Computed values

* BaSrPtO<sub>3</sub> [C2/m], P-on-O substitution (P<sub>O</sub>) (site 2 of 3), substitution level 1/18: DFT (PBEsol) energy of substitution 4.63 eV
* Ba<sub>4</sub>ScBi<sub>3</sub>O<sub>12</sub> [Im-3m], Pb-on-Bi substitution (Pb<sub>Bi</sub>), substitution level 1/6: r²SCAN-L (remark: doubtful: it includes the strain energy of another functional's geometry) energy of substitution 0.17 eV
* La<sub>2</sub>Ir<sub>4</sub>Sn<sub>3</sub>Sb [C222], Gd-on-La substitution (Gd<sub>La</sub>), substitution level 1/6: PET-OMat-S (machine-learned potential) energy of substitution 0.48 eV
* FePdNi<sub>6</sub> [P-6m2], Co-on-Ni substitution (Co<sub>Ni</sub>) (site 1 of 2), substitution level 1/18: r2SCAN meta-GGA energy of substitution -0.09 eV